Computed values

1. LiVSe2 in R3m, Mg substituting for V, 1 in 7: r²SCAN+rVV10 (remark: doubtful: it includes the strain energy of another functional's geometry) energy of substitution -1.05 eV